Simulation summary

According to HSE06 with spin-orbit coupling where it matters, at 300 K, MgZnIn2N2S2 in Pca21 (carriers: electrons) has a conduction-band DOS effective mass from HSE06 of 0.21 m_0.

According to HSE06 with spin-orbit coupling where it matters, at 300 K, CdIn₃GeN₅ in C222₁ (carriers: electrons) has a conduction-band DOS effective mass from HSE06 of 0.10 m_0.

At the HSE06 level, BiGaGe7O18 in P-421m shows a conduction-band DOS effective mass from HSE06 of 0.63 m_0, an n-type Fermi surface complexity factor N_v*K* from HSE06 of 1.2, an effective mass m* of electrons along the axis of smallest mass from the HSE06 hybrid functional of 0.36 m_0, a largest principal electron effective mass (HSE06) of 49.42 m_0, a minimum vertical separation between the two lowest conduction bands near the CBM (HSE06) of 2.19 eV and an assured N_v*K* for electrons (HSE06) of 1.2.

At the HSE06 level, PbGe₂O₆ in P3̄1m shows a conduction-band DOS effective mass from HSE06 of 0.18 m_0, an n-type Fermi surface complexity factor N_v*K* from HSE06 of 1, an effective mass m* of electrons along the axis of smallest mass from the HSE06 hybrid functional of 0.17 m_0, a largest principal electron effective mass (HSE06) of 0.19 m_0, an assured N_v*K* for electrons (HSE06) of 1 and an assured DOS mass m_d* for electrons from HSE06 of 0.18 m_0.